Crystal  Case  Method  Breaking Ni–Cl bond length [Å]  Breaking-bond Ni-Cl MBO  Breaking Ge–H bond length [Å]  Breaking-bond Ge-H MBO  Incipient Ni–H bond distance [Å]  Mayer bond index for the forming Ni-H bond
TS of the ligand exchange NiCl2(g) + GeH4(g) → NiHCl(g) + GeH3Cl(g)  triplet channel  ωB97X-D3(BJ)  2.24  0.63  1.90  0.36  1.58  0.59